DFT results

1. gaseous Ru(chd)(CO), name: carbonyl(1,3-cyclohexadiene)ruthenium: ωB97M-V//ωB97X-D3(BJ) (remark: not checked against measurements) IE_v 7.34 eV, IE_ad 6.58 eV, vertical electron affinity (VEA) 0.46 eV, AEA 0.72 eV, anion VDE 0.86 eV
2. (001)-oriented SrRuO3/P4mm-BaTiO3/SrRuO3 heterostructure with RuO2-terminated electrodes under short-circuit boundary conditions, 17 cation planes thick, ending in BaO, cubic perovskite SrRuO3 strained to fit the film, abrupt single-domain model, with Pb in place of all the outermost cations at its top interface, polarized toward the top interface, at the interface that the polarization points away from: r2SCAN+rVV10 (remark: not checked against measurements) number of contacts from film Ba to electrode Ru, normalized by interface area 25.4 per nm², minimum Ba(film)–Ru(electrode) interatomic distance d_min 3.45 Å, mean interfacial bond length between film Ba and electrode Ru 3.45 Å, number of contacts from film Ba to electrode Sr, normalized by interface area 6.4 per nm², minimum Ba(film)–Sr(electrode) interatomic distance d_min 3.97 Å, mean interfacial bond length between film Ba and electrode Sr 3.97 Å
3. cubic magnesium oxide (MgO) (space group Fm-3m, No. 225), V_Mg defect, charge +1, spin 3/2, about C2v symmetry, nucleus: Mg with 6 O at 2.01 to 2.23 Å, 2.23 Å from the atom with the most spin, mean of 3 alike: DD-PBE0 on HSE06 geometries (remark: HSE06, which gave the structure, may spread the hole too far; the isotropic part lacks core polarization) isotropic hyperfine constant a(²⁵Mg) 1.79 MHz, ²⁵Mg axial hyperfine parameter b (A∥ = a + 2b) -0.31 MHz
4. SiI(a) → I(a) + Si(a) on the Mo3Si(110) surface terminated by Si: harmonic transition-state theory on r2SCAN+rVV10//rev-vdW-DF2 (remark: the same calculation in rev-vdW-DF2 missed its lab check on barriers; the saddle has no imaginary mode on a rigid slab; the saddle is mainly another motion than the bond's breaking) 200 °C forward rate constant, log10(k/s⁻¹) 10.8, 300 °C forward rate constant, log10(k/s⁻¹) 11.1, 400 °C forward rate constant, log10(k/s⁻¹) 11.3, common logarithm of the rate constant of the back reaction in s⁻¹ per site, at 300 °C and unit coverages 7.6
5. gas-phase reaction Rh(acac)(C4H6) → Rh(C4H6) + acac, C4H6: butadiene, acac: acetylacetonato: ωB97M(2)//PBE0-D3(BJ) (remark: not checked against measurements) bond dissociation enthalpy (BDE) at 298 K 452.9 kJ mol⁻¹
6. amorphous InGaZnO4 of low density (5.53 g/cm³), O atom (bonded to 2 In and 2 Zn; 3.23 Å from the defect) at an O vacancy (charge 0; the missing O was bonded to 1 In and 2 Ga; nearest metals Ga at 1.6 Å, In at 1.7 Å, Ga at 2.5 Å, Zn at 3.0 Å and Ga at 3.5 Å): HSE06 on r2SCAN geometries (remark: such values missed their lab check; a learned potential made the glass) C_Q(¹⁷O) -4.28 MHz
7. silyl-transfer reaction WOF4 + Si2H6 → WO(SiH3)F3 + SiH3F in the gas phase: ωB97X-D3(BJ) entropy of reaction at 298 K and 1 bar 17.2 J/(mol K), ZPE contribution to the enthalpy of reaction 1.9 kJ mol⁻¹
8. cubic carbon (C) (space group Fd-3m, No. 227), nearest-neighbor C_i–Mg_C pair, charge state -2: r2SCAN (remark: such values missed their lab check) initial-state C 1s core-level binding-energy shift relative to the perfect crystal, averaged over 2 atoms 2.6 Å from the defect center -1.78 eV, initial-state chemical shift of the carbon 1s binding energy for one atom 2.9 Å from the centre of the defect, referenced to the perfect lattice -0.88 eV, initial-state C 1s core-level binding-energy shift relative to the perfect crystal, averaged over 2 atoms 3.0 Å from the defect center -4.53 eV, initial-state C 1s core-level binding-energy shift relative to the perfect crystal, averaged over 2 atoms 3.1 Å from the defect center -1.94 eV, initial-state chemical shift of the carbon 1s binding energy for one atom 3.3 Å from the centre of the defect, referenced to the perfect lattice -4.32 eV, initial-state chemical shift of the carbon 1s binding energy for one atom 3.4 Å from the centre of the defect, referenced to the perfect lattice -2.17 eV